β-BiFeO₃ (#62) by r2SCAN+U+rVV10, without spin-orbit coupling, over all directions → CBM effective mass 1.96 mₑ
Cs15 I48 K1 Ta8 (#216) by r2SCAN+rVV10 → modulus of rigidity 6 GPa, E 17 GPa
Ag1 Ga2 Li1 (#123) by r2SCAN+rVV10 → bulk modulus B0 69 GPa
MoSi2-type Ti2Zn (I4/mmm) by r²SCAN → atomic volume 16.1 Å³ per atom
Ca12Fe8Zr8SnSi3O48 (I-4) by r2SCAN+U → formation enthalpy -3.06 eV/atom
BaMn2P2 (I4/mmm) by r²SCAN → modulus of rigidity 36 GPa, E 89 GPa
defect chalcopyrite CdIn₂Te₄ by the study of doping limits (r2SCAN+rVV10, against HSE06's band edges) → n-type doping limit below the conduction band minimum 0.22 eV, p-type Fermi-level pinning energy above the valence-band maximum 0.47 eV
CuPt-ordered In2SbAs (R3m), (11-20) surface by r2SCAN+rVV10 → E_surf 0.56 J/m2
(211)-oriented B1 Cr2 surface (#140) by the study of adsorption in HSE06 (starting from r2SCAN's structures) → O adsorption energy (HSE06) -1.76 eV, N adsorption energy (HSE06) -2.15 eV, nitrogen adsorption energy minus oxygen adsorption energy with the HSE06 hybrid functional -0.392 eV
Cd3 Se4 Zn1 (#215) by HSE06 → theoretical band gap Eg 1.65 eV
Na1 O3 Rb1 Ti1 (#15) by r²SCAN → atomic volume 14.9 Å³ per atom
C16 Cr1 Lu7 Nb8 (#2) by GGA-PBEsol → magnetization M 0.00 μB/atom